Compound; Symmetry; Functional; Result
AuScS2; C2/c; r²SCAN; "electron effective mass along a direction 15° from [101] 0.30 m0; electron effective mass along the b axis 0.70 m0; conduction-band effective mass at 26° from the c axis 0.79 m0"
Hf3CuO; Cmcm; r²SCAN; "Hf 5d electron count per atom (filled states) 3.0; barycentre of the filled part of the Hf 5d band referenced to the Fermi energy -2.30 eV; Cu 3d electron count per atom (filled states) 9.6; barycentre of the filled part of the Cu 3d band referenced to the Fermi energy -3.91 eV; O 2p electron count per atom (filled states) 4.8; barycentre of the filled part of the O 2p band referenced to the Fermi energy -7.81 eV"
Cs2TcBr2Cl4; C2/m; r2SCAN+rVV10; mean atomic spin moment of technetium including its induced spin density 3 μ_B
GdYCu2O2Te2; P4mm; r²SCAN; net magnetic moment μ 0.00 μB/atom
Cr4SnSe8; F-43m; r²SCAN; net magnetic moment μ 0.92 μB/atom
Rb2PrGdO4; P-3m1; r²SCAN; cell volume per atom 18.5 Å³ per atom
Na2RaFeV2O8; C2/m; r2SCAN+U shifted to the HSE06 gap; "calculated absorption onset energy minus bandgap 0.41 eV; absorption threshold for vertical transitions at α = 10 μm⁻¹ 2.73 eV; direct absorption coefficient at 589 nm 0.00 per μm; ideal PCE at 0.5 μm absorber thickness (direct transitions only) 8.5 %"
CoRu7; P-6m2; r²SCAN; cell volume per atom 13.2 Å³ per atom
Mg2CdCl6; C2/m; r2SCAN+rVV10; "effective hole mass for density of states calculations 4.5 m0; effective density of states in the valence band at 300 K 2.4e+20 cm⁻³; valence-band separation Ev1 − Ev2 0.03 eV"
PdCuAg2; Pmma; r²SCAN; "Bader volume averaged over Pd sites 16.4 Å3; Bader volume averaged over Cu sites 12.1 Å3; Bader volume averaged over Ag sites 16.3 Å3"
V2CoIr; P4/mmm; r²SCAN; heat of formation -0.31 eV/atom
TlSrMnBr5; C2/c; r2SCAN+U+rVV10; "Bader volume averaged over Tl sites 34.7 Å3; Bader volume averaged over Sr sites 19.5 Å3; Bader volume averaged over Mn sites 15.3 Å3; Bader volume averaged over Br sites 43.0 Å3"
PdPtAuTe4; Imma; r2SCAN+rVV10; "imaginary dielectric function ε2 (interband only) at 0.5 eV 45; imaginary dielectric function ε2 (interband only) at 0.75 eV 42; imaginary dielectric function ε2 (interband only) at 1 eV 33; imaginary dielectric function ε2 (interband only) at 1.25 eV 22; imaginary dielectric function ε2 (interband only) at 1.5 eV 20; imaginary dielectric function ε2 (interband only) at 2 eV 15"
LaAgSn; P63/mmc; r²SCAN; "Bader volume averaged over La sites 24.3 Å3; Bader volume averaged over Ag sites 24.9 Å3; Bader volume averaged over Sn sites 32.5 Å3"
Ca2MgRu2; Immm; r²SCAN; "Vzz(Ca) -3.07 ×10²¹ V/m²; EFG asymmetry parameter η at the Ca site 0.87; absolute value of the nuclear quadrupole coupling constant of calcium 3.03 MHz; highest-frequency Ca NQR line 0.596 MHz; Vzz(Mg) -3.48 ×10²¹ V/m²; EFG asymmetry parameter η at the Mg site 0.42"
Li2SeO4·H2O; P2_1; r2SCAN with spin–orbit coupling; "hole-band spin splitting 1 meV; conduction-band spin splitting 0.00 meV"